Simulation summary

Formula & Method & Remark & Mass density (ρ) [g/cc] & Elastic modulus [GPa] & Mean number of nearest neighbours around a cation & Average bond length [Å] & E$_{form}$ [eV/atom] \\
\hline
33.3La$_2$O$_3$–66.7PbO glass (mol%) & r2SCAN+rVV10 & a learned potential made the glass & 7.102 & 43.9 & 4.80 & 2.385 & -2.52 \\